Simulation summary

FePtSi2 [P4/mmm] by SCAN -> density of states within about 0.2 eV of the Fermi level 0.273 states/eV per atom, mean Fermi velocity 7.648 10⁵ m/s, spin polarisation near the Fermi level 15.16 %, largest spin moment on one atom 1.663 μB
PdPt2Al3 [No. 123], on the lattice of PdNi2Al3 by r²SCAN+rVV10 -> density of states within about 0.2 eV of the Fermi level 0.279 states/eV per atom
CaRh2O6 [P-31m] by DFT-HSE06 -> density of states within about 0.2 eV of the Fermi level 0.334 states/eV per atom, spin polarisation near the Fermi level -100 %, largest spin moment on one atom 0.865 μB
Sc2ZrN2 [R-3m] by rVV10 -> density of states within about 0.2 eV of the Fermi level 0.529 states/eV per atom, shear modulus (Hill average) 42.08 GPa, Young's modulus (Hill average) 114.2 GPa, elastic constant C11 299.3 GPa, elastic constant C12 74.39 GPa, elastic constant C13 52.90 GPa
Ru4Al3Si [No. 47] by LAK -> density of states within about 0.2 eV of the Fermi level 0.647 states/eV per atom
Ga3AlN3Sb [R3m] by optB88-vdW -> density of states within about 0.2 eV of the Fermi level 0.290 states/eV per atom
orthorhombic nickel monosilicide [No. 62], -2% uniaxial strain along [001] by AM05 -> density of states within about 0.2 eV of the Fermi level 0.230 states/eV per atom, energy relative to the unstrained cell 2.074 meV/atom, uniaxial stress, positive in tension -2.703 GPa
Y2SiSe [No. 141] by SCAN+rVV10 -> density of states within about 0.2 eV of the Fermi level 0.144 states/eV per atom
ScRu3B2 [No. 191], on the lattice of LuRu3B2 by DFT-r2SCAN -> density of states within about 0.2 eV of the Fermi level 0.618 states/eV per atom, Drude plasma energy (mean over directions) 4.447 eV, Drude plasma energy (in the basal plane) 3.741 eV, Drude plasma energy (along c) 5.597 eV, resistivity times mean free path, ρλ (mean over directions) 11.32 10⁻¹⁶ Ω m², resistivity times mean free path, ρλ (in the basal plane) 13.56 10⁻¹⁶ Ω m²
AgIn [No. 38] by DFT-PBEsol (remark: doubtful) -> density of states within about 0.2 eV of the Fermi level 0.363 states/eV per atom
AlPdAu6 [No. 139], on the lattice of MgPdAu6 by DFT (LDA) -> density of states within about 0.2 eV of the Fermi level 0.303 states/eV per atom
Nb2CuCS2 [No. 156], at 5 GPa by DFT-PBEsol -> density of states within about 0.2 eV of the Fermi level 0.278 states/eV per atom